Computed values

ωB97M-V//ωB97X-D3(BJ) gives the gas-phase dissociation In(SiCl3)Cl2⁻ → InCl2⁻ + SiCl3 (remark: not checked against measurements) a dissociation energy at 0 K of 1.67 eV.
ωB97M-V//ωB97X-D3(BJ) gives Fe(C$_6$H$_6$)⁻(g) → Fe⁻(g) + C$_6$H$_6$(g) (remark: not checked against measurements; unsure, as CCSD(T) disagrees; a ground state's spin is unsure; spin-contaminated) a dissociation energy at 0 K of 0.42 eV.